compound  space group  system  method  result
monoclinic zirconium tantalum molybdenum carbide Zr₂Ta₂MoC₅  C2/m, No. 12  point defect V(C)× (next to 6 Ta), 30-atom host supercell, chemical potentials taken from the elemental phases  PBEsol  energy of formation 0.36 eV
tetragonal scandium selenide Sc₅Se₄  I4/m, No. 87  -  r²SCAN+SOC  near-Fermi-level density of states (DOS, window half-width ≈ 0.4 eV) 0.804 states/eV per atom